compound	space group	case	method	remark	result
BaCuGe3	I4mm	(100) surface, 4.5 Å film	HSE12s+SOC	-	electron work function 3.67 eV
RhPCl2	-	Si(P) in a sheet, on 1 of 9 sublattice sites	AM05	-	net spin magnetic moment per cell 1 μB; largest atomic spin magnetic moment 0.185 μB
Nb2Ni2GeSi	P4mm, tetragonal	-	r2SCAN meta-GGA	-	unit-cell parameter a 3.586 Å; lattice parameter c 6.472 Å
HfTaFe4	F-43m, cubic	Zn(Fe), on 1 of 16 sublattice sites	MS-B86bl	doubtful	net spin magnetic moment per cell 23.75 μB